Simulation summary

1. Si: the Si(001) surface with 2 O and 4 H added, and 2 Si removed, structure af11b9: PBEsol ΔE vs. initial structure -0.17 eV
2. HfO2: monoclinic HfO2 with 1 F and 2 H added, in charge state +1, structure 5f4c41: r2SCAN ΔE vs. initial structure -0.84 eV
3. InP: InP with 2 C and 2 O added, and 1 In and 1 P removed, in charge state −2, structure a5995a: PBEsol ΔE vs. initial structure 1.68 eV
4. SiC: 4H-SiC with 3 C removed, structure d814e1: PBEsol ΔE vs. initial structure -0.48 eV